Task: estimate the harmonic transition-state theory on r2SCAN+rVV10//rev-vdW-DF2 result for the surface reaction SiH3OC(CF3)(CHC(CF3)(O))(ads) → hfac(ads) + SiH3(ads) on Ir(111) (hfac: hexafluoroacetylacetonate) (remark: the same calculation in rev-vdW-DF2 missed its lab check on barriers; the path may rise further; it probably has a faster way to split; only an estimate, as no saddle converged; further bonds break past the saddle).
Answer: log10 of the forward rate constant in s⁻¹ (200 °C) 11.7, log10 of the forward rate constant in s⁻¹ (300 °C) 11.8, log10 of the forward rate constant in s⁻¹ (400 °C) 11.8, log10 of the backward rate constant in s⁻¹ (300 °C, per site at unit coverages) -9.6 and log10 of the reaction probability per collision from the gas (300 °C) -3.4

Q: What does harmonic transition-state theory on RPBE//rev-vdW-DF2 give for the reaction CH3CH2I* → CH3CHI* + H* on Rh(111) precovered with 9.9 CO per nm² (1.01 nm² cell) (remark: the reactant is unbound in this method, so this means little)?
A: The log10 of the forward rate constant in s⁻¹ (200 °C) is -5.7, the log10 of the forward rate constant in s⁻¹ (300 °C) is -2.6 and the log10 of the forward rate constant in s⁻¹ (400 °C) is -0.4.

Q: What does harmonic transition-state theory on rev-vdW-DF2 give for the elementary step H2O* → OH* + H* on CO-covered Ru(0001) with 9.8 preadsorbed CO per nm² (simulation cell of 1.02 nm² in the surface plane) (remark: this method missed its lab check on clean surfaces' barriers)?
A: The log10 of the forward rate constant in s⁻¹ (200 °C) is 0.8, the log10 of the forward rate constant in s⁻¹ (300 °C) is 3.0, the log10 of the forward rate constant in s⁻¹ (400 °C) is 4.6 and the log10 of the backward rate constant in s⁻¹ (300 °C, per site at unit coverages) is 2.1.

Task: estimate the harmonic transition-state theory on r2SCAN+rVV10//rev-vdW-DF2 result for HCOOH(ads) → COOH(ads) + H(ads) on Mo(321) at an I precoverage of 5.4 nm⁻² (simulation cell of 1.11 nm² in the surface plane) (remark: the same calculation in rev-vdW-DF2 missed its lab check on clean surfaces' barriers; the layer rearranges into a higher form than its reference, and a lower one may exist; no saddle, as the path falls straight to the products).
Answer: log10 of the forward rate constant in s⁻¹ (200 °C) 10.3, log10 of the forward rate constant in s⁻¹ (300 °C) 10.8, log10 of the forward rate constant in s⁻¹ (400 °C) 11.1 and log10 of the backward rate constant in s⁻¹ (300 °C, per site at unit coverages) 4.8

Q: What does harmonic transition-state theory on rev-vdW-DF2 give for the reaction Zr(cyclo[C(CH3)CHCCHCH])(MeCp)* → Zr(MeCp)* + cyclo[C(CH3)CHCCHCH]* on Al-terminated D023-ZrAl3(110) (remark: this method missed its lab check on barriers; an adsorbate's ring lies on the surface, and has nearly left its metal; the saddle has no imaginary mode on a rigid slab; the barrier may be too low, as DFT didn't follow the whole path; DFT didn't follow the whole path)?
A: The log10 of the forward rate constant in s⁻¹ (200 °C) is 1.1, the log10 of the forward rate constant in s⁻¹ (300 °C) is 3.3 and the log10 of the forward rate constant in s⁻¹ (400 °C) is 4.8.

Task: estimate the harmonic transition-state theory on r2SCAN+rVV10//rev-vdW-DF2 result for the reaction Co(Me-amd)2* → Co(CH3NC(CH3)NCH2)(Me-amd)* + H* on Co/Si-terminated CoSi(100) precovered with 2.6 N(CH3)2 per nm² (1.56 nm² cell, Me-amd: N,N'-dimethylacetamidinate) (remark: the same calculation in rev-vdW-DF2 missed its lab check on clean surfaces' barriers; the energy of spin polarization is rev-vdW-DF2's; the slab's lower magnetic state isn't used; may be too fast, as any rise to the separated fragments isn't counted; may be bound too weakly, as this method favours another spin).
Answer: log10 of the forward rate constant in s⁻¹ (200 °C) 6.8, log10 of the forward rate constant in s⁻¹ (300 °C) 8.0 and log10 of the forward rate constant in s⁻¹ (400 °C) 8.8

Q: What does harmonic transition-state theory on r2SCAN+rVV10//rev-vdW-DF2 give for the reaction Cu(hfac)(cod)* → Cu(CF3C(O)CC(CF3)O)(cod)* + H* on Al-terminated θ-CuAl2(001) precovered with 1.6 hfac per nm² (1.83 nm² cell, cod: 1,5-cyclooctadiene, hfac: hexafluoroacetylacetonate) (remark: the same calculation in rev-vdW-DF2 missed its lab check on clean surfaces' barriers; the surface itself rearranges; the layer rearranges into a higher form than its reference, and a lower one may exist; an adsorbed state may be short-lived; it may split as it lands; may be too fast, as any rise to the separated fragments isn't counted)?
A: The log10 of the forward rate constant in s⁻¹ (200 °C) is -8.2, the log10 of the forward rate constant in s⁻¹ (300 °C) is -4.4 and the log10 of the forward rate constant in s⁻¹ (400 °C) is -1.7.

Task: estimate the harmonic transition-state theory on rev-vdW-DF2 result for the reaction Al(N(CH3)2)2Cl* → Al(N(CH3)2)Cl* + N(CH3)2* on Al/Cu-terminated η2-CuAl(001) (axes b < c < a) (remark: this method missed its lab check on barriers; the barrier may be too low, as DFT didn't follow the whole path).
Answer: log10 of the forward rate constant in s⁻¹ (200 °C) 2.6, log10 of the forward rate constant in s⁻¹ (300 °C) 4.5, log10 of the forward rate constant in s⁻¹ (400 °C) 5.9, log10 of the backward rate constant in s⁻¹ (300 °C, per site at unit coverages) 6.8 and log10 of the reaction probability per collision from the gas (300 °C) 0.0

Q: What does harmonic transition-state theory on r2SCAN+rVV10//rev-vdW-DF2 give for the reaction HfCp(NH)* → Hf(Cp)* + NH* on Hf/N-terminated HfN(100) (remark: the same calculation in rev-vdW-DF2 missed its lab check on barriers)?
A: The log10 of the forward rate constant in s⁻¹ (200 °C) is -12.7, the log10 of the forward rate constant in s⁻¹ (300 °C) is -8.2, the log10 of the forward rate constant in s⁻¹ (400 °C) is -5.1 and the log10 of the backward rate constant in s⁻¹ (300 °C, per site at unit coverages) is 8.6.

Task: estimate the harmonic transition-state theory on optB88-vdW//rev-vdW-DF2 result for the reaction Si2Cl6* → 2 SiCl3* on Si-terminated PtSi(011) (axes b < a < c) precovered with 3.8 CH3 per nm² (simulation cell of 1.58 nm² in the surface plane) (remark: the same calculation in rev-vdW-DF2 missed its lab check on clean surfaces' barriers; the path may rise further; only an estimate, as no saddle converged; may be too fast, as any rise to the separated fragments isn't counted; further bonds break past the saddle).
Answer: log10 of the forward rate constant in s⁻¹ (200 °C) 6.5, log10 of the forward rate constant in s⁻¹ (300 °C) 7.4, log10 of the forward rate constant in s⁻¹ (400 °C) 8.1 and log10 of the reaction probability per collision from the gas (300 °C, if the layer doesn't block it) -2.9

Task: estimate the harmonic transition-state theory on rev-vdW-DF2 result for the reaction SiF2* → SiF* + F* on Si/Ti-terminated C54-TiSi2(131) (axes a < b < c) (remark: this method missed its lab check on barriers).
Answer: log10 of the forward rate constant in s⁻¹ (200 °C) 12.3, log10 of the forward rate constant in s⁻¹ (300 °C) 12.4, log10 of the forward rate constant in s⁻¹ (400 °C) 12.4, log10 of the backward rate constant in s⁻¹ (300 °C, per site at unit coverages) 8.8 and log10 of the reaction probability per collision from the gas (300 °C) 0.0

Task: estimate the harmonic transition-state theory on rev-vdW-DF2 result for the elementary step SiH2F* → SiHF* + H* at the Co/Si-terminated (110) surface of CoSi2 (remark: this method missed its lab check on barriers).
Answer: log10 of the forward rate constant in s⁻¹ (200 °C) 12.4, log10 of the forward rate constant in s⁻¹ (300 °C) 12.6, log10 of the forward rate constant in s⁻¹ (400 °C) 12.7 and log10 of the backward rate constant in s⁻¹ (300 °C, per site at unit coverages) 12.8

Task: estimate the harmonic transition-state theory on RPBE//rev-vdW-DF2 result for the reaction C2H2* → CHC* + H* on Mo/Si-terminated tetragonal MoSi2(110).
Answer: log10 of the forward rate constant in s⁻¹ (200 °C) -5.5, log10 of the forward rate constant in s⁻¹ (300 °C) -2.1, log10 of the forward rate constant in s⁻¹ (400 °C) 0.3, log10 of the backward rate constant in s⁻¹ (300 °C, per site at unit coverages) 5.1 and log10 of the reaction probability per collision from the gas (300 °C) 0.0

Q: What does harmonic transition-state theory on r2SCAN+rVV10//rev-vdW-DF2 give for the cleavage of SiCl4* into SiCl3* and Cl* on the (111) face of Ni/Si-terminated NiSi predosed with 0.6 iPr-dad per square nanometre (1.54 nm² cell, iPr-dad: 1,4-diisopropyl-1,4-diazabutadiene) (remark: the same calculation in rev-vdW-DF2 missed its lab check on clean surfaces' barriers; the saddle is mainly another motion than the bond's breaking; may be too fast, as any rise to the separated fragments isn't counted)?
A: The log10 of the forward rate constant in s⁻¹ (200 °C) is 7.7, the log10 of the forward rate constant in s⁻¹ (300 °C) is 8.5, the log10 of the forward rate constant in s⁻¹ (400 °C) is 9.1 and the log10 of the reaction probability per collision from the gas (300 °C, if the layer doesn't block it) is -3.0.

Q: What does harmonic transition-state theory on rev-vdW-DF2 give for the reaction Sc(N(CH3)2)3* → Sc(N(CH3)2)2* + N(CH3)2* on Al/Sc-terminated Al3Sc(111) precovered with 10.3 Sc per nm² (simulation cell of 2.03 nm² in the surface plane) (remark: this method missed its lab check on clean surfaces' barriers; may be too fast, as any rise to the separated fragments isn't counted)?
A: The log10 of the forward rate constant in s⁻¹ (200 °C) is 6.0, the log10 of the forward rate constant in s⁻¹ (300 °C) is 7.1, the log10 of the forward rate constant in s⁻¹ (400 °C) is 7.9 and the log10 of the reaction probability per collision from the gas (300 °C) is 0.0.

Q: What does harmonic transition-state theory on optB88-vdW//rev-vdW-DF2 give for the reaction Ti(N(CH3)2)3(Cp)* → Ti(cyclo[CCHCHCHCH])(N(CH3)2)3* + H* on N/Ti-terminated TiN(100) (remark: the same calculation in rev-vdW-DF2 missed its lab check on barriers)?
A: The log10 of the forward rate constant in s⁻¹ (200 °C) is 4.7, the log10 of the forward rate constant in s⁻¹ (300 °C) is 6.3 and the log10 of the forward rate constant in s⁻¹ (400 °C) is 7.5.

Q: What does harmonic transition-state theory on optB88-vdW//rev-vdW-DF2 give for the reaction AlCpI2* → AlI2* + (Cp)* on Al-terminated NiAl(100) (remark: the same calculation in rev-vdW-DF2 missed its lab check on barriers; an adsorbate's ring lies on the surface, and has nearly left its metal)?
A: The log10 of the forward rate constant in s⁻¹ (200 °C) is 11.8, the log10 of the forward rate constant in s⁻¹ (300 °C) is 12.1 and the log10 of the forward rate constant in s⁻¹ (400 °C) is 12.4.

Q: What does harmonic transition-state theory on optB88-vdW//rev-vdW-DF2 give for the reaction Rh(cyclo[CCHCHCHCH])(CO)2* → Rh(CO)2* + cyclo[CCHCHCHCH]* on Si-terminated MnP-type RhSi(011) (axes b < a < c) (remark: the same calculation in rev-vdW-DF2 missed its lab check on barriers; an adsorbate's ring lies on the surface, and has nearly left its metal)?
A: The log10 of the forward rate constant in s⁻¹ (200 °C) is 7.0, the log10 of the forward rate constant in s⁻¹ (300 °C) is 8.1 and the log10 of the forward rate constant in s⁻¹ (400 °C) is 8.8.

Q: What does harmonic transition-state theory on rev-vdW-DF2 give for the reaction Ta((CH3)3CN)(N(CH3)2)3(NH2)* + H* → Ta((CH3)3CN)(N(CH3)2)2(NH2)* + HN(CH3)2* on N-terminated ε-TaN(10-11) (remark: this method missed its lab check on barriers; only an estimate, as no saddle converged; further bonds break past the saddle)?
A: The log10 of the forward rate constant in s⁻¹ (200 °C, per site at unit coverages) is -7.8, the log10 of the forward rate constant in s⁻¹ (300 °C, per site at unit coverages) is -4.1, the log10 of the forward rate constant in s⁻¹ (400 °C, per site at unit coverages) is -1.6 and the log10 of the backward rate constant in s⁻¹ (300 °C, per site at unit coverages) is -12.6.

Task: estimate the harmonic transition-state theory on rev-vdW-DF2 result for the surface reaction Al(N(CH3)2)F(ads) → AlF(ads) + N(CH3)2(ads) on RuAl(110) with Al/Ru termination (remark: this method missed its lab check on barriers).
Answer: log10 of the forward rate constant in s⁻¹ (200 °C) 7.8, log10 of the forward rate constant in s⁻¹ (300 °C) 8.6, log10 of the forward rate constant in s⁻¹ (400 °C) 9.1 and log10 of the backward rate constant in s⁻¹ (300 °C, per site at unit coverages) 10.4